PET-OMat-S (machine-learned potential) gives AlFeO$_{3}$ [R$\bar{3}$c, no. 167] (remark: without LO-TO splitting) a top optical phonon of 806 cm⁻¹.
EAM (force field) gives Fe$_{4}$Ni [I4/m, no. 87] (remark: without LO-TO splitting) a top optical phonon of 294 cm⁻¹.
PET-OMat-S (machine-learned potential) predicts that Ru$_{3}$Ni$_{2}$Si$_{5}$ [R$\bar{3}$m, no. 166] (remark: without LO-TO splitting) has a top optical phonon of 330 cm⁻¹.
PET-MAD-S 1.6+D3(BJ) (machine-learned potential) gives MgZnSe$_{2}$ [P$\bar{6}$m2, no. 187] (remark: without LO-TO splitting) a top optical phonon of 322 cm⁻¹.
PBEsol predicts that Zn2InBi2 [I4/mmm] (remark: without LO-TO splitting) has a top optical phonon of 150 cm⁻¹.
PET-MAD-S 1.6+D3(BJ) (machine-learned potential) predicts that AuSi6F5 [Cmcm] (remark: without LO-TO splitting) has a top optical phonon of 895 cm⁻¹.
LDA gives Ba$_{3}$CdO$_{4}$ [Cmmm, no. 65] (remark: without LO-TO splitting) a top optical phonon of 456 cm⁻¹.
SevenNet-l3i5 (machine-learned potential) gives NiRhCu$_{3}$ [Imm2, no. 44] (remark: without LO-TO splitting) a top optical phonon of 239 cm⁻¹.
PET-OMAD-S (machine-learned potential) predicts that V$_{2}$SiGe [Pmmm, no. 47] (remark: without LO-TO splitting) has a top optical phonon of 391 cm⁻¹.
PBEsol gives Fe3Ir8 [C2/m] (remark: without LO-TO splitting) a top optical phonon of 227 cm⁻¹.
SevenNet-0 (machine-learned potential) predicts that YPd$_{2}$Zn [Pmma, no. 51] (remark: without LO-TO splitting) has a top optical phonon of 225 cm⁻¹.
PBEsol gives K$_{2}$AgAuO$_{2}$ [C2/m, no. 12] (remark: without LO-TO splitting) a top optical phonon of 541 cm⁻¹.